Simulation summary

We ran LAK on r2SCAN geometries on an O atom (neighbours Ga at 1.80 Å (which has 2 O), Ga at 1.86 Å (4 O), Zn at 2.04 Å (4 O); 3.03 Å from the defect) at an O vacancy holding one H (charge 0; as H on metal; the missing O was bonded to 2 Ga and 1 Zn; nearest metals Ga at 2.1 Å, Ga at 2.5 Å, Zn at 2.7 Å, Ga at 3.4 Å and In at 3.4 Å) in InGaZnO4 in a low-density amorphous state at 5.24 g/cm³ (remark: a learned potential made the glass; this form is never the stable one in HSE06) and found that its l = 0 component of the spin population in the atom's PAW augmentation sphere is 0.006 electrons and its p spin population ρ_p inside the atom's PAW sphere is 0.083 electrons.